DFT results

formula; symmetry; method; formation energy [eV per atom]
hexagonal Ta2ZnC; P63/mmc; r2SCAN meta-GGA; -0.4